First-principles data

Task: estimate the ωB97M-V//r²SCAN+rVV10 with a CCSD(T) cluster correction result for the etch step (*O)2Si(OH)2 + H2O(g) → (*O)Si(OH)3 + *OH (H2O breaking the Si-O back bond, with a neighbouring group of the surface as the proton's relay) on a-SiO$_{2}$, surface OH number density = 4.1 per nm² (at one SiO₄ unit with initial-state Si–O distances of 1.60, 1.63, 1.64 and 1.64 Å, lateral cell area 1.45 nm²) (remark: r2SCAN+rVV10 missed its lab check on barriers; a higher saddle may lie on the way; one patch of a glass that a learned potential made; one site of one small amorphous model; the surface is metastable, as it has a lower form).
Answer: intrinsic activation energy (relative to the adsorbed reactant) 2.37 eV, ΔE$_{TS}$ (relative to the separated reactants) 1.74 eV and reverse activation energy 1.88 eV

Q: What does HSE06-D3(BJ)//r²SCAN+rVV10 with a CCSD(T) cluster correction give for the etch step (*Si)GeF3 + H2O(g) → *SiH + GeF3(OH)(g) (H2O breaking the last Ge-Si back bond) on Si(111), with one H on each top Si atom (1.15 nm² cell) (remark: r2SCAN+rVV10 missed its lab check on barriers)?
A: The energy barrier from the adsorbed reactants to the transition state is 2.56 eV, the ΔE$_{TS}$ vs. isolated reactants is 2.34 eV, the transition-state energy relative to the adsorbed products is 2.14 eV and the effective activation energy E$_{a}$,eff (largest rise from any state to any subsequent state, desorption included) is 2.56 eV.